Calculated properties

## Zn2InPN4 in Pmn21, holes
HSE06+SOC results
Seebeck coefficient at 900 K (doping 1e+18 per cm³): 726 μV/K
Seebeck coefficient at 900 K (doping 1e+19 per cm³): 528 μV/K
Seebeck coefficient at 900 K (doping 1e+20 per cm³): 330 μV/K
Seebeck coefficient at 900 K (doping 1e+21 per cm³): 144 μV/K

## MgHgZn2Se4 in I-42m, electrons
HSE06+SOC results
Seebeck coefficient at 900 K (doping 1e+18 per cm³): -393 μV/K
Seebeck coefficient at 900 K (doping 1e+19 per cm³): -205 μV/K
Seebeck coefficient at 900 K (doping 1e+20 per cm³): -71 μV/K

## monoclinic KOH in P2$_1$/c, #14, mobile electrons
HSE06+SOC results
Seebeck coefficient at 900 K (doping 1e+18 per cm³): -537 μV/K
Seebeck coefficient at 900 K (doping 1e+19 per cm³): -340 μV/K
Seebeck coefficient at 900 K (doping 1e+20 per cm³): -157 μV/K

## orthorhombic Li$_2$La$_2$Si$_3$ in Cmcm, #63, mobile electrons
HSE06+SOC results
Seebeck coefficient at 900 K (doping 1e+18 per cm³): -12 μV/K
Seebeck coefficient at 900 K (doping 1e+19 per cm³): -13 μV/K
Seebeck coefficient at 900 K (doping 1e+20 per cm³): -19 μV/K
Seebeck coefficient at 900 K (doping 1e+21 per cm³): -42 μV/K